Simulation summary

At the transition-state theory on ωB97M-V//PBE0-D3(BJ) level, the gas-phase reaction AlH2(iPr) → AlH3 + propene (remark: not checked against measurements) shows a log10 of the first-order rate coefficient at the high-pressure limit, in s⁻¹, at 200 °C of -0.3, a log10 of the first-order rate coefficient at the high-pressure limit, in s⁻¹, at 300 °C of 2.0 and a log10 of the first-order rate coefficient at the high-pressure limit, in s⁻¹, at 400 °C of 3.6. According to transition-state theory on ωB97M(2)//PBE0-D3(BJ), the gas-phase reaction GaMe2(NiPr2) → GaMe2(NHiPr) + propene (remark: not checked against measurements) has a log10 of the first-order rate coefficient at the high-pressure limit, in s⁻¹, at 200 °C of -17.6, a log10 of the first-order rate coefficient at the high-pressure limit, in s⁻¹, at 300 °C of -12.2 and a log10 of the first-order rate coefficient at the high-pressure limit, in s⁻¹, at 400 °C of -8.4. According to transition-state theory on ωB97M(2)//PBE0-D3(BJ), the gas-phase reaction Bi(OtBu)3 → Bi(OH)(OtBu)2 + Me2C=CH2 (remark: not checked against measurements) has a log10 of the first-order rate coefficient at the high-pressure limit, in s⁻¹, at 200 °C of -11.9, a log10 of the first-order rate coefficient at the high-pressure limit, in s⁻¹, at 300 °C of -7.4 and a log10 of the first-order rate coefficient at the high-pressure limit, in s⁻¹, at 400 °C of -4.2. According to transition-state theory on PBE0-D3(BJ), the gas-phase reaction Sn(nPr)Cl3 → SnHCl3 + propene (remark: not checked against measurements) has a log10 of the first-order rate coefficient at the high-pressure limit, in s⁻¹, at 200 °C of -18.5, a log10 of the first-order rate coefficient at the high-pressure limit, in s⁻¹, at 300 °C of -12.9 and a log10 of the first-order rate coefficient at the high-pressure limit, in s⁻¹, at 400 °C of -8.9. According to transition-state theory on ωB97M(2)//ωB97M-V, the gas-phase reaction W(OEt)5 → W(OH)(OEt)4 + C2H4 (remark: not checked against measurements) has a log10 of the first-order rate coefficient at the high-pressure limit, in s⁻¹, at 200 °C of -12.9, a log10 of the first-order rate coefficient at the high-pressure limit, in s⁻¹, at 300 °C of -8.3 and a log10 of the first-order rate coefficient at the high-pressure limit, in s⁻¹, at 400 °C of -5.0. At the transition-state theory on CCSD(T)//PBE0-D3(BJ) level, the gas-phase reaction Al(iPr)3 → AlH(iPr)2 + propene (remark: not checked against measurements) shows a log10 of the first-order rate coefficient at the high-pressure limit, in s⁻¹, at 200 °C of -1.1, a log10 of the first-order rate coefficient at the high-pressure limit, in s⁻¹, at 300 °C of 1.3 and a log10 of the first-order rate coefficient at the high-pressure limit, in s⁻¹, at 400 °C of 3.0. At the transition-state theory on r²SCAN-D4//PBE0-D3(BJ) level, the gas-phase reaction Ti(NEtMe)(OMe)3 → Ti(NHMe)(OMe)3 + C2H4 (remark: not checked against measurements) shows a log10 of the first-order rate coefficient at the high-pressure limit, in s⁻¹, at 200 °C of -16.1, a log10 of the first-order rate coefficient at the high-pressure limit, in s⁻¹, at 300 °C of -10.9 and a log10 of the first-order rate coefficient at the high-pressure limit, in s⁻¹, at 400 °C of -7.3. At the transition-state theory on r²SCAN-D4//PBE0-D3(BJ) level, the gas-phase reaction GaCl2(NHiPr) → GaCl2(NH2) + propene (remark: not checked against measurements; the program warned about an electronic state) shows a log10 of the first-order rate coefficient at the high-pressure limit, in s⁻¹, at 200 °C of -16.9, a log10 of the first-order rate coefficient at the high-pressure limit, in s⁻¹, at 300 °C of -11.6 and a log10 of the first-order rate coefficient at the high-pressure limit, in s⁻¹, at 400 °C of -7.8. At the transition-state theory on ωB97M(2)//PBE0-D3(BJ) level, the gas-phase reaction SiH3(NEtMe) → SiH2 + HNEtMe (remark: not checked against measurements) shows a log10 of the first-order rate coefficient at the high-pressure limit, in s⁻¹, at 200 °C of -17.8, a log10 of the first-order rate coefficient at the high-pressure limit, in s⁻¹, at 300 °C of -12.4 and a log10 of the first-order rate coefficient at the high-pressure limit, in s⁻¹, at 400 °C of -8.5. According to transition-state theory on CCSD(T)//PBE0-D3(BJ), the gas-phase reaction Ti(OMe)4 → TiH(OMe)3 + HCHO (remark: not checked against measurements; the saddle lies below the separated products) has a log10 of the first-order rate coefficient at the high-pressure limit, in s⁻¹, at 200 °C of -12.3, a log10 of the first-order rate coefficient at the high-pressure limit, in s⁻¹, at 300 °C of -7.8 and a log10 of the first-order rate coefficient at the high-pressure limit, in s⁻¹, at 400 °C of -4.5. According to transition-state theory on r²SCAN-D4//PBE0-D3(BJ), the gas-phase reaction ZnH(NH2) → Zn + NH3 (remark: not checked against measurements) has a log10 of the first-order rate coefficient at the high-pressure limit, in s⁻¹, at 200 °C of -14.9, a log10 of the first-order rate coefficient at the high-pressure limit, in s⁻¹, at 300 °C of -9.9 and a log10 of the first-order rate coefficient at the high-pressure limit, in s⁻¹, at 400 °C of -6.4. At the transition-state theory on CCSD(T)//PBE0-D3(BJ) level, the gas-phase reaction GaMe2(vinyl) → GaHMe2 + C2H2 (remark: not checked against measurements) shows a log10 of the first-order rate coefficient at the high-pressure limit, in s⁻¹, at 200 °C of -11.2, a log10 of the first-order rate coefficient at the high-pressure limit, in s⁻¹, at 300 °C of -6.9 and a log10 of the first-order rate coefficient at the high-pressure limit, in s⁻¹, at 400 °C of -3.9. According to transition-state theory on CCSD(T)//PBE0-D3(BJ), the gas-phase reaction SbH2(OEt) → SbH3 + MeCHO (remark: not checked against measurements) has a log10 of the first-order rate coefficient at the high-pressure limit, in s⁻¹, at 200 °C of -12.3, a log10 of the first-order rate coefficient at the high-pressure limit, in s⁻¹, at 300 °C of -7.8 and a log10 of the first-order rate coefficient at the high-pressure limit, in s⁻¹, at 400 °C of -4.6. According to transition-state theory on ωB97M-V//PBE0-D3(BJ), the gas-phase reaction Mo(NEt2)5 → Mo(NHEt)(NEt2)4 + C2H4 (remark: not checked against measurements) has a log10 of the first-order rate coefficient at the high-pressure limit, in s⁻¹, at 200 °C of -15.9, a log10 of the first-order rate coefficient at the high-pressure limit, in s⁻¹, at 300 °C of -10.7 and a log10 of the first-order rate coefficient at the high-pressure limit, in s⁻¹, at 400 °C of -7.1. According to transition-state theory on ωB97M(2)//PBE0-D3(BJ), the gas-phase reaction GeH3(NiPr2) → GeH4 + iPrN=CMe2 (remark: not checked against measurements) has a log10 of the first-order rate coefficient at the high-pressure limit, in s⁻¹, at 200 °C of -20.7, a log10 of the first-order rate coefficient at the high-pressure limit, in s⁻¹, at 300 °C of -14.8 and a log10 of the first-order rate coefficient at the high-pressure limit, in s⁻¹, at 400 °C of -10.6. According to transition-state theory on r²SCAN-D4//ωB97M-V, the gas-phase reaction Mo(NtBu)2(StBu)2 → Mo(NtBu)2(SH)(StBu) + Me2C=CH2 (remark: not checked against measurements) has a log10 of the first-order rate coefficient at the high-pressure limit, in s⁻¹, at 200 °C of -5.2, a log10 of the first-order rate coefficient at the high-pressure limit, in s⁻¹, at 300 °C of -1.7 and a log10 of the first-order rate coefficient at the high-pressure limit, in s⁻¹, at 400 °C of 0.7.